Computed values

Calculations on LaNi2BiAs [P4/nmm] with r²SCAN yield a permittivity at 633 nm (ε1) of 1.6 and a permittivity at 633 nm (ε2) of 17.

With r²SCAN, we obtain for ThRu2B2 [Fddd] a states at the Fermi level per eV per atom of its element (Th 6d) of 0.38, a states at the Fermi level per eV per atom of its element (Th 5f) of 0.13, a states at the Fermi level per eV per atom of its element (Ru 4d) of 0.29 and a states at the Fermi level per eV per atom of its element (B 2p) of 0.10.